Compound  Case  Method  Wiberg bond index (WBI) for the Si-O bond to the departing group  IAO atomic charge at the Si centre [e]  net atomic charge of the leaving O from IAO population analysis [e]
second transition state in the aqueous cleavage of the Si-O bond of Si(OPO(OH)2)(OSiH3)2-OSiH3 (a cluster model of SiO2) by F⁻  3 further explicit waters, etchant at 1 mol/L, associative path; at this point: Si-O breaks and H transfer  ωB97M-V/SMD//B3LYP-D4  0.38  1.92  -0.89
the second transition state in the aqueous cleavage of the Si-O bond of Si(OH)2-O in the ring Si(OH)2O(Si(OH)2O)3 (a cluster model of SiO2) by acid hydrolysis with H3O⁺  3 further explicit waters, etchant at 1 mol/L, associative path; at this point: H transfer  ωB97M-V/SMD//B3LYP-D4  0.45  1.89  -0.92
fourth transition state in the aqueous cleavage of the Si-O bond of Si(OH)2F-OSi(OH)3 (a cluster model of SiO2) by NH3  3 further explicit waters, etchant at 1 mol/L, associative path; at this point: Si-O breaks  ωB97M-V/SMD//B3LYP-D4  0.15  1.88  -0.89
the first intermediate in the aqueous cleavage of the Si-O bond of Si(OSiH3)2(NH2)-OSiH3 (a cluster model of silicon oxynitride) by water (helped by H3PO4)  3 further explicit waters, etchant at 1 mol/L, associative path; at this point: adduct  ωB97M-V/SMD//B3LYP-D4  0.71  1.87  -1.01